First-principles data

The reaction BCl3(g) → BCl2* + Cl* (dissociative adsorption) at two bonded surface atoms (bare Si and bare Si) on otherwise H-passivated Si(110) surface (1.25 nm² supercell) was studied in transition-state theory on HSE06-D3(BJ)//r2SCAN+rVV10 (remark: r2SCAN+rVV10 missed its lab check on barriers; a barrierless path may exist), where its log10 of the rate of crossing the barrier in s⁻¹ (from the gas at 1 Torr, per free site, 400 °C) equals 4.6, its log10 of the rate of crossing the barrier in s⁻¹ (from the gas at 1 Torr, per free site, 600 °C) equals 4.1, its log10 of the rate of crossing the barrier in s⁻¹ (from the gas at 1 Torr, per free site, 800 °C) equals 3.8, its log10 of the rate of crossing the barrier in s⁻¹ (from the gas at 1 Torr, per free site, 1000 °C) equals 3.6, its log10 of the rate constant of crossing the barrier in s⁻¹ (from the adsorbed state, 400 °C) equals 11.8 and its log10 of the rate constant of crossing the barrier in s⁻¹ (from the adsorbed state, 600 °C) equals 11.9.
Within transition-state theory on ωB97M-V//r2SCAN+rVV10, the ligand transfer F* + Hhfac → hfac* + HF, which hands hfac to a top Si atom (originally bonded to 3 O and 1 F) on amorphous SiO2 with 4.1 F per nm² (1.45 nm² cell) (remark: r2SCAN+rVV10 missed its lab check on barriers; a lower path may exist; one patch of a glass that a learned potential made) is found to have a log10 of the rate of crossing the barrier in s⁻¹ (from the gas at 1 Torr, per free site, 150 °C) of -12.3, a log10 of the rate of crossing the barrier in s⁻¹ (from the gas at 1 Torr, per free site, 250 °C) of -10.1, a log10 of the rate of crossing the barrier in s⁻¹ (from the gas at 1 Torr, per free site, 350 °C) of -8.6, a log10 of the rate constant of crossing the barrier in s⁻¹ (from the adsorbed state, 150 °C) of -6.8, a log10 of the rate constant of crossing the barrier in s⁻¹ (from the adsorbed state, 250 °C) of -3.3 and a log10 of the rate constant of crossing the barrier in s⁻¹ (from the adsorbed state, 350 °C) of -0.8.